Simulation summary

At the r2SCAN+rVV10 level, an orthorhombic (Pca2_1) Hf0.5Zr0.5O2(001) ferroelectric capacitor with N-terminated MoN(0001) electrodes at zero bias (8 cation planes thick, ordered alloy, NiAs-type MoN strained to fit the film, abrupt single-domain model, polarization counted from cubic fluorite, at the interface that the polarization points away from) (remark: not checked against measurements; the electrode is strained by up to 8.1%; an electrode reconstructed; the film reconstructed here) shows an areal density of contacts from the film's O to the electrode's N of 7.6 per nm², a shortest length of contacts from the film's O to the electrode's N of 1.33 Å, a mean length of contacts from the film's O to the electrode's N of 1.34 Å, an areal density of contacts from the film's Zr to the electrode's N of 3.8 per nm², a shortest length of contacts from the film's Zr to the electrode's N of 2.32 Å and a mean length of contacts from the film's Zr to the electrode's N of 2.32 Å.
At the r2SCAN-D4//ωB97X-D3(BJ) level, gaseous SeCl⁺ (triplet, cation of: selenium monochloride) (remark: the singlet is spin-contaminated, so the true gap is probably about twice this) shows an electronic energy of the singlet relative to the triplet of 0.31 eV.
At the LAK on r2SCAN geometries level, a Ga atom (bonded to 4 O; 3.08 Å from the defect) at interstitial H (charge +1; as a hydroxyl; nearest metals Zn at 2.5 Å, Ga at 2.5 Å, In at 2.6 Å, In at 2.8 Å and In at 2.9 Å) in amorphous 3:1:2 indium-gallium-zinc oxide (remark: such values missed their lab check; a learned potential made the glass) shows a quadrupole coupling C_Q of ⁷¹Ga of 12.0 MHz.
At the DFT-HSE06 level, N_i in monoclinic hafnium dioxide (charge 0, spin 1/2, about C1 symmetry, nucleus: O with 1 N at 1.39 Å and 3 Hf at 2.17 to 2.30 Å, 1.39 Å from the atom with the most spin) shows an isotropic ¹⁷O hyperfine coupling a of -20.4 MHz, an axial ¹⁷O hyperfine coupling b (A∥ = a + 2b) of -35.3 MHz, a quadrupole coupling eQVzz/h of ¹⁷O of -9.72 MHz, a field-gradient asymmetry η of 0.28, a net spin on the atom (in its Voronoi cell) of 0.186 electrons and a net s spin on the atom (in its PAW sphere) of 0.003 electrons.